Calculated properties

MACE-MPA-0 (machine-learned potential) run on GeSi10C (space group P3m1), -3% biaxial (0001) strain at constant perpendicular cell length finished: total energy per atom referenced to zero strain = 21.80 meV/atom, avg. in-plane stress (+ = tension) = -6.441 GPa
PBEsol+SOC run on NiAg2O2 (space group R-3m) finished: mean density of states in a window of roughly ±0.2 eV centred on EF = 0.522 states/eV per atom, max. atomic spin moment ms = 0.406 μB, largest absolute orbital contribution to an atom's magnetic moment = 0.028 μB